Computed values

## triclinic Cd<sub>4</sub>Ag<sub>7</sub>LiGe<sub>4</sub>S<sub>16</sub> (space group No. 1)
r2SCANh results
magnetic moment: 0.00 μB/atom

## layered RhLiO<sub>2</sub>
r2SCAN+rVV10 results
magnetic moment: 0.00 μB/atom

## orthorhombic In<sub>2</sub>CaSe<sub>4</sub> (space group No. 70)
r2SCAN+rVV10 results
magnetic moment: 0.00 μB/atom

## rhombohedral Zr<sub>5</sub>Hf<sub>3</sub>N<sub>8</sub> (space group No. 166)
DFT (LDA) results
magnetic moment: 0.00 μB/atom

## monoclinic NbLi<sub>5</sub>O<sub>5</sub> (space group No. 12)
DFT-r2SCAN results
magnetic moment: 0.00 μB/atom

## tetragonal SnCd<sub>2</sub>Pm (space group No. 123)
DFT-r2SCAN results
remark: 4f moments left out
magnetic moment: 0.00 μB/atom

## Rb2AlF5 (space group Pnma)
DFT-r2SCAN results
magnetic moment: 0.00 μB/atom

## triclinic V<sub>8</sub>FeMg<sub>7</sub>O<sub>16</sub> (space group No. 2)
DFT-HSE06 results
remark: the magnetic order is undecided
magnetic moment: 0.12 μB/atom

## orthorhombic RuLa<sub>2</sub>N<sub>3</sub> (space group No. 71)
DFT-r2SCAN results
magnetic moment: 0.00 μB/atom

## monoclinic HgP (space group No. 12)
rev-vdW-DF2 results
magnetic moment: 0.00 μB/atom

## tetragonal Zn<sub>8</sub>Cu<sub>4</sub>Y (space group No. 139)
DFT-r2SCAN results
magnetic moment: 0.00 μB/atom

## orthorhombic ZnCa<sub>2</sub>O<sub>3</sub> (space group No. 36)
DFT-r2SCAN results
magnetic moment: 0.00 μB/atom

## GdScO3 (space group Pnma)
DFT-r2SCAN results
magnetic moment: 0.00 μB/atom

## monoclinic CuPd<sub>6</sub>Te (space group No. 12)
DFT-r2SCAN results
magnetic moment: 0.00 μB/atom

## Zr2Ir (space group I4/mcm)
DFT-r2SCAN results
magnetic moment: 0.00 μB/atom

## hexagonal Al<sub>4</sub>GeC<sub>4</sub> (space group No. 186)
r2SCAN+rVV10 results
magnetic moment: 0.00 μB/atom

## orthorhombic Ni<sub>2</sub>AcGe (space group No. 62)
DFT-r2SCAN results
magnetic moment: 0.00 μB/atom

## cubic erbium hafnate (space group No. 227)
DFT-HSE06 results
remark: 4f moments left out
magnetic moment: 0.00 μB/atom

## FeTi2O5 (space group Cmcm)
DFT-r2SCAN results
magnetic moment: 0.00 μB/atom

## rhombohedral Mg<sub>3</sub>Li<sub>2</sub>Si<sub>2</sub> (space group No. 160)
r2SCAN+rVV10 results
magnetic moment: 0.00 μB/atom

## orthorhombic GaCuSeS (space group No. 24)
r2SCANh results
magnetic moment: 0.00 μB/atom

## GeV3O9 (space group Cc)
r2SCAN+U results
remark: the magnetic order is undecided
magnetic moment: 0.08 μB/atom

## wurtzite-stannite HgCu<sub>2</sub>SiSe<sub>4</sub>
DFT-HSE06 results
magnetic moment: 0.00 μB/atom

## rhombohedral Mg<sub>2</sub>Cu<sub>3</sub>SbO<sub>6</sub> (space group No. 167)
DFT-HSE06 results
magnetic moment: 0.00 μB/atom

## In2Te (space group P-3m1)
DFT-r2SCAN results
magnetic moment: 0.00 μB/atom

## monoclinic aluminum trichloride (space group No. 12)
r2SCAN+rVV10 results
magnetic moment: 0.00 μB/atom

## rhombohedral Hf<sub>8</sub>NiZn<sub>7</sub>F<sub>48</sub> (space group No. 148)
PBE0 results
remark: the magnetic order is undecided
magnetic moment: 0.03 μB/atom

## monoclinic Ta<sub>4</sub>Bi<sub>8</sub>Y<sub>3</sub>LaO<sub>28</sub> (space group No. 10)
r2SCANh results
magnetic moment: 0.00 μB/atom

## orthorhombic potassium tetrafluoroferrate(III) (space group No. 63)
r2SCAN+U results
magnetic moment: 0.00 μB/atom

## Cu2MgSnSe4 (space group Pmn21)
DFT-r2SCAN results
magnetic moment: 0.00 μB/atom

## tetragonal Pd<sub>2</sub>MgTb<sub>2</sub> (space group No. 127)
DFT-r2SCAN results
remark: 4f moments left out
magnetic moment: 0.00 μB/atom

## cubic Al<sub>16</sub>Ru<sub>7</sub>Sc<sub>6</sub> (space group No. 225)
DFT-PBEsol results
magnetic moment: 0.00 μB/atom